Simulation summary

AlN (P63/mmc) / LDA / lowest optical phonon frequency at Γ (imaginary shown as negative) -50.31 1/cm
trigonal Ga$_{8}$As$_{7}$P (P3m1), -2.4% biaxial strain in the (0001) plane / GFN1-xTB (tight binding) / lowest optical phonon frequency at Γ (imaginary shown as negative) 25.17 1/cm
tetragonal TiPd$_{2}$Cd (P4/mmm) / PBEsol / lowest optical phonon frequency at Γ (imaginary shown as negative) 99.11 1/cm
Ag2GaAlS4 (I-4) / MACE-MPA-0 (machine-learned potential) / lowest optical phonon frequency at Γ (imaginary shown as negative) 40.11 1/cm
HgF2 (Fm-3m) / PBEsol / lowest optical phonon frequency at Γ (imaginary shown as negative) 193.4 1/cm
CdHgSeTe (R3m) / PBEsol / lowest optical phonon frequency at Γ (imaginary shown as negative) 24.78 1/cm
cubic InN (F$\bar{4}$3m), -3% biaxial strain in the (001) plane / LDA / lowest optical phonon frequency at Γ (imaginary shown as negative) 472.0 1/cm
tetragonal CdHgTe$_{2}$ (P$\bar{4}$m2), +2% biaxial strain in the (100) plane / PBEsol / lowest optical phonon frequency at Γ (imaginary shown as negative) 24.52 1/cm
orthorhombic HfMoNi (Imma) / SevenNet-0 (machine-learned potential) / lowest optical phonon frequency at Γ (imaginary shown as negative) 22.47 1/cm
tetragonal YGaN$_{2}$ (P$\bar{4}$m2) / PBE / lowest optical phonon frequency at Γ (imaginary shown as negative) 159.7 1/cm
tetragonal GaAl$_{3}$As$_{4}$ (P$\bar{4}$m2) / PET-OMAD-S (machine-learned potential) / lowest optical phonon frequency at Γ (imaginary shown as negative) 69.03 1/cm
orthorhombic GeTeO$_{4}$ (Cmmm) / MACE-MPA-0 (machine-learned potential) / lowest optical phonon frequency at Γ (imaginary shown as negative) -163.0 1/cm